Calculated properties

rhombohedral LN [No. 161], In_Li defect / DD-RSH-CAM / distance from the In atom to its nearest neighbour, O (charge +2) 2.09 Å / displacement of the In atom from the lattice site (charge +2) 0.06 Å / distance from the In atom to its nearest neighbour, O (charge +1) 2.08 Å / displacement of the In atom from the lattice site (charge +1) 0.03 Å
monoclinic zirconium dioxide, In_Zr defect / HSE (remark: this charge state isn't settled) / distance from the In atom to its nearest neighbour, O (charge +3) 2.12 Å / displacement of the In atom from the lattice site (charge +3) 0.34 Å / distance from the In atom to its nearest neighbour, O (charge +2) 2.11 Å / displacement of the In atom from the lattice site (charge +2) 0.40 Å / distance from the In atom to its nearest neighbour, O (charge +1) 2.10 Å / displacement of the In atom from the lattice site (charge +1) 0.22 Å
HfO2 [P42/nmc], In on Hf's site / DD-RSH-CAM (remark: this charge state isn't settled) / distance from the In atom to its nearest neighbour, O (charge +1) 2.09 Å / displacement of the In atom from the lattice site (charge +1) 0.05 Å / distance from the In atom to its nearest neighbour, O (charge -1) 2.10 Å / displacement of the In atom from the lattice site (charge -1) 0.01 Å / distance from the In atom to its nearest neighbour, O (charge -3) 2.49 Å / displacement of the In atom from the lattice site (charge -3) 0.00 Å